Computed values

clean (0001) facet of Ru, HfI4 adsorbed on a full inhibitor layer of acetic acid (bound by AcOH → C2H3O2* + ½ H2; 7.6 per nm²), 1.57 nm² cell
functional: r2SCAN+rVV10
shortest distance from the molecule's I to an inhibitor's H: 3.24 Å
height of the precursor's Hf above the undisturbed layer's top heavy atom: 4.2 Å
net Bader charge of the adsorbed molecule: -0.06 e